First-principles data

gas-phase dissociative ionization e⁻ + PH(NHMe)2 → PH(NHMe)⁺ + NHMe + 2 e⁻ | B2GP-PLYP-D3(BJ)//ωB97X-D3(BJ) (remark: not checked against measurements) | thermodynamic energy threshold E_thr at 0 K: 10.01 eV
WF2 + O⁺ + 2e⁻ channel in the electron ionization of gas-phase WOF2 | ωB97M-V//ωB97X-D3(BJ) (remark: not checked against measurements; a ground state's spin is unsure) | thermodynamic energy threshold E_thr at 0 K: 21.01 eV
the gas-phase dissociative ionization e⁻ + Si(iBu)Cl3 → SiCl3⁺ + iBu + 2 e⁻ | B2GP-PLYP-D3(BJ)//ωB97X-D3(BJ) (remark: not checked against measurements) | thermodynamic energy threshold E_thr at 0 K: 11.68 eV
gas-phase dissociative electron attachment e⁻ + BMe2(SiCl3) → BMe(SiCl3)⁻ + CH3 | PBE0-D3(BJ)//ωB97X-D3(BJ) (remark: not checked against measurements) | thermodynamic energy threshold E_thr at 0 K: 2.60 eV